Calculated properties

compound	system	method	remark	total electron-impact ionization cross section at 70 eV [Å²]	total electron-impact ionization cross section at 100 eV [Å²]	total electron-impact ionization cross section at 200 eV [Å²]	total electron-impact ionization cross section at 500 eV [Å²]	total electron-impact ionization cross section at 1000 eV [Å²]
gaseous IrH2Cl	name: chlorodihydridoiridium	binary-encounter-Bethe (BEB) theory on G0W0 levels//ωB97X-D3(BJ)	not checked against measurements	11.6	11.1	8.69	5.06	3.06
gaseous MoOF2	name: difluorooxomolybdenum	binary-encounter-Bethe (BEB) theory on G0W0 levels//ωB97X-D3(BJ)	not checked against measurements	7.98	8.35	7.42	4.78	3.01
gaseous InMe(OMe)2	name: dimethoxo(methyl)indium	binary-encounter-Bethe (BEB) theory on G0W0 levels//ωB97X-D3(BJ)	not checked against measurements	17.4	17.3	14.3	8.73	5.39
gaseous MoO2H(iPr-amd)	name: (N,N'-diisopropylacetamidinato)hydridodioxomolybdenum	binary-encounter-Bethe (BEB) theory on G0W0 levels//ωB97X-D3(BJ)	not checked against measurements	34.3	33.8	27.3	16.3	9.91
gaseous Hf(GeH3)(NMe2)3	name: tris(dimethylamido)(germyl)hafnium	binary-encounter-Bethe (BEB) theory on Hartree-Fock orbitals with an ωB97M-V threshold	not checked against measurements	32.7	31.6	24.7	14.4	8.69
gaseous Sn(OH)(OiPr)	name: hydroxo(isopropoxo)tin	binary-encounter-Bethe (BEB) theory on G0W0 levels//ωB97X-D3(BJ)	not checked against measurements	16.5	16.2	12.9	7.61	4.62
gaseous NEt2	name: diethylaminyl radical	binary-encounter-Bethe (BEB) theory on G0W0 levels//ωB97X-D3(BJ)	not checked against measurements	14.0	13.6	10.8	6.32	3.83
gaseous SnH(OMe)2	name: hydridodimethoxotin	binary-encounter-Bethe (BEB) theory on G0W0 levels//ωB97X-D3(BJ)	not checked against measurements	14.1	13.8	11.1	6.53	3.96